DFT results

crystal, symmetry, theory, compression modulus [GPa]
Cu(SeO2)2(AsF6)2, C2, r²SCAN, 18
Nb3VSe8, R-3m, r²SCAN+rVV10, 38
MoW14V, Cmmm, r²SCAN, 311
Nb10Si7, P-31m, r²SCAN, 198
IrCo4Ti5, P4/mmm, r²SCAN, 177
GaIr2LaCa, Imm2, r²SCAN, 105
ScCuGe, P63mc, r²SCAN, 112
ordered Hf2Ge0.5Si0.5, I422, r²SCAN, 144